Calculated properties

polar Pca2_1 HfO2(001) slab between the (110) faces of two molybdenum electrodes shorted together, 8 cation planes thick, bcc Mo strained to fit the film, abrupt single-domain model, polarization counted from cubic fluorite, with 1/2 O removed for each outermost cation at its top interface, polarized away from the top interface, at the interface that the polarization points away from by r²SCAN+rVV10 (remark: not checked against measurements) → 2D density of O(film)···Mo(electrode) close contacts 11.5 per nm², shortest contact distance between film O and electrode Mo atoms 2.12 Å, mean separation of film O and electrode Mo atoms in contact across the interface 2.21 Å, 2D density of Hf(film)···Mo(electrode) close contacts 26.7 per nm², shortest contact distance between film Hf and electrode Mo atoms 2.78 Å, mean separation of film Hf and electrode Mo atoms in contact across the interface 3.32 Å